Computed values

When rhombohedral AlScIn₂O₆ (R3, no. 146) is calculated with DFT (PBE) (remark: doubtful), the harmonic mean of the directional hole effective masses is 2.554 m₀.
We ran DFT (PBEsol) on monoclinic GaAl₂InP₄ (Cm, no. 8) and found that its harmonic mean of the directional hole effective masses is 0.322 m₀.
When tetragonal ordered In₀.₂₅Ga₀.₇₅Te (I4̄2m, no. 121) is calculated with r2SCAN meta-GGA, the harmonic mean of the directional hole effective masses is 0.339 m₀ and the highest Γ-point phonon frequency of the simulation cell is 208.9 cm⁻¹.
We ran rev-vdW-DF2 on a sheet of SnGeBi4Te8 (C2/m) (1 layer) and found that its harmonic mean of the directional hole effective masses is 0.636 m₀.
We ran GLLB-SC on a sheet of HfZrO4 (C2/m) (2 layers) (remark: doubtful) and found that its harmonic mean of the directional hole effective masses is 2.804 m₀.
When monoclinic InAlGaP₂As (Cm, no. 8) is calculated with LAK, the harmonic mean of the directional hole effective masses is 0.279 m₀.
When 2H-SnS2 (P-3m1) is calculated with r2SCAN+D3(BJ), the harmonic mean of the directional hole effective masses is 0.834 m₀.
When rhombohedral CoCdC₂O₆ (R3̄, no. 148) is calculated with DFT (PBE) (remark: doubtful), the harmonic mean of the directional hole effective masses is 8.722 m₀.